formula  symmetry  system  theory  remark  result
LiAg2Br3  P2/m  -  HSE03  -  calculated largest gap near EF 2.022 eV; calculated HOMO-LUMO energy gap ΔEHL 2.022 eV
löllingite (FeAs₂)  -  (010) slab, 17.6-Å-thick slab  PBEsol  doubtful: it includes the strain energy of another functional's geometry  surface energy per unit area 1.62 J/m^2
AlIn₅PAs₅  Pm  -  PBEsol  -  mean atomic volume 26.8 Å³/atom
alpha-Li₃N  -  (10-10) slab, 9.4-Å-thick slab  HSE06@PBE  -  calculated direct band gap 2.097 eV
hexagonal Y₂O₃  P-3m1  (11-20) slab, 5.5-Å-thick slab  PBE  -  valence band maximum below the vacuum level 3.84 eV
RuIr  P-6m2  (11-20) slab, 6.8-Å-thick slab  PBE  doubtful: it includes the strain energy of another functional's geometry  surface energy per unit area 3.25 J/m^2
epsilon-Ti₂N  -  (001) slab, 6.0-Å-thick slab  PBEsol  -  surface energy per unit area 2.99 J/m^2
WTe₂  -  two-dimensional crystal  LDA  -  valence band maximum below the vacuum level 4.98 eV
MgNiO₂  R-3m  (11-20) slab, 4.5-Å-thick slab  LDA  -  largest local magnetic moment (spin contribution) 1.188 μ_B
cubic NbC  -  (001) slab, 6.7-Å-thick slab  optB88-vdW  -  DOS near EF (about ±0.2 eV) 0.398 states/eV per atom
CuAu-ordered Ga₀.₅In₀.₅P  P-4m2  -  PBEsol  -  cell parameter a 3.988 angstrom; c-axis length 5.690 angstrom
ZrN  P6₃/mmc  neutral Oᵢ, 36-atom simulation cell, Zr-rich chemical potentials  MACE-MPA-0 (machine-learned potential)  -  energy of formation -0.59 eV